DFT results

crystal & case & method & remark & result \\
\hline
bare Mo(110) & Sn atom (bonded to 4 Mo of the surface) of reacted SnCl4 (split into Sn (on Mo) and 4 × Cl (on Mo)), coverage 0.89 per nm² & r2SCAN ΔSCF on r2SCAN+rVV10 geometries & not checked against measurements; other products may be lower & Sn 3d5/2 binding energy shift relative to Sn bonded to 4 Cl in gas-phase SnCl$_4$, with the work function of the adsorbate-free surface added -6.26 eV; initial-state contribution to ΔCEBE(Sn 3d5/2) w.r.t. Sn bonded to 4 Cl in an isolated SnCl$_4$ molecule, with the work function φ of the adsorbate-free slab added -2.81 eV; Sn 3d5/2 binding-energy shift due to final-state effects, relative to tin bonded to 4 chlorine atoms in gaseous SnCl$_4$, after adding the work function of the surface without adsorbates -3.45 eV \\
pristine Cu(111) & Sn atom (bonded to 3 Cu of the surface) of reacted SnI4 (split into I2Sn (on Cu) and 2 × I (on Cu)), adsorbed at a surface density of 1.14 × 10¹⁴ per cm² & r2SCAN ΔSCF on r2SCAN+rVV10 geometries & not checked against measurements; other products may be lower & Sn 3d5/2 binding energy shift relative to Sn bonded to 4 I in gas-phase SnI$_4$, with the work function of the adsorbate-free surface added -3.39 eV; initial-state contribution to ΔCEBE(Sn 3d5/2) w.r.t. Sn bonded to 4 I in an isolated SnI$_4$ molecule, with the work function φ of the adsorbate-free slab added -1.00 eV; Sn 3d5/2 binding-energy shift due to final-state effects, relative to tin bonded to 4 iodine atoms in gaseous SnI$_4$, after adding the work function of the surface without adsorbates -2.39 eV \\